Simulation summary

formula & space group & case & functional & result \\
\hline
ZrMn₂Ga₅ & No. 139 & - & r²SCAN & net moment 0.77 μB per atom \\
NaPb₂YBr₈ & No. 10 & - & r2SCAN+rVV10 & field gradient Vzz (Y) -1.49 ×10²¹ V/m²; field gradient's asymmetry (Y) 0.20 \\
Hf₅NbRh₄ & No. 123 & - & r²SCAN & elastic constant (C11) 214 GPa; elastic constant (C12) 199 GPa; elastic constant (C13) 123 GPa; elastic constant (C33) 258 GPa; elastic constant (C44) 58.3 GPa; elastic constant (C66) 63.9 GPa \\
Sr₂PtAl & No. 160 & - & r2SCAN+rVV10 & shear modulus 6.9 GPa; Young's modulus 19.1 GPa; Poisson ratio 0.39; density 4.92 g/cm³; hydrostatic bulk modulus 26.6 GPa; universal anisotropy index 2.0 \\
CaPd₂Al & No. 59 & - & r²SCAN & energy of formation -0.79 eV per atom \\
AgSH & No. 39 & - & r2SCAN+rVV10 & electron mass (along c) 0.34 m_e; electron mass (along a) 0.57 m_e; electron mass (along b) 0.72 m_e \\
Nb2RhAl3 & P63/mmc & - & r²SCAN & nearest neighbours (Rh–Al) 2.49 Å; nearest neighbours (Nb–Nb) 2.80 Å \\
CrPd₂Pt & No. 123 & - & r²SCAN & resistivity times mean free path along worst axis 7.77 ×10⁻¹⁶ Ω m² \\
KCeO2 & R-3m & - & r2SCAN+U & theoretical band gap 1.27 eV \\
BaBeP₂O₇ & No. 2 & - & r²SCAN & hole mass (at 19° from [110]) 4.4 m_e; hole mass (at 17° from [1−10]) 8.4 m_e; hole mass (at 17° from c) 32 m_e \\
MnFeCoGa & No. 47 & - & r²SCAN & colour CIELAB (L*) 79; colour CIELAB (a*) 2; colour CIELAB (b*) 0.00; colour CIELAB (C*) 2 \\
Na₂MgNpSe₄ & No. 10 & recoil-free γ-ray resonance absorption by neptunium-237 & r²SCAN & isomer shift against NpAl2 (Np) -1 mm/s \\
Ga₂TeSe₄ & No. 87 & - & r2SCAN+rVV10 & electron density of states mass 0.73 m_e; effective density of conduction states at 300 K 1.6e+19 per cm³; distance to the next conduction band 0.64 eV; hole mass 1.0 m_e; hole density of states mass 1.7 m_e; effective density of valence states at 300 K 5.6e+19 per cm³ \\
NiPd₃Te₂ & No. 72 & - & r²SCAN & absorption of a small sphere in water (400 to 700 nm) 22 μm²/μm³; absorption of a small sphere in water (700 to 1350 nm) 6.5 μm²/μm³ \\
BaSrNiCu & No. 160 & - & r2SCAN+rVV10 & shear modulus 9.1 GPa; Young's modulus 24.3 GPa; Poisson ratio 0.33; density 4.60 g/cm³; hydrostatic bulk modulus 22.5 GPa; universal anisotropy index 4.3 \\
HfPt₄Zn₂In & No. 123 & - & r²SCAN & plasma frequency 5.80 eV; rms Fermi velocity 9.01 ×10⁵ m/s; resistivity times mean free path 13.5 ×10⁻¹⁶ Ω m²; lowest plasma frequency 1.91 eV; highest plasma frequency 6.97 eV; resistivity times mean free path along best axis 9.39 ×10⁻¹⁶ Ω m² \\